DFT results

ScAlN$_2$ in P3m1
functional: PBE
volume: 12.6 Å³ per atom

Cu$_2$InGaO$_4$ in P-3m1
functional: AM05
volume: 12.3 Å³ per atom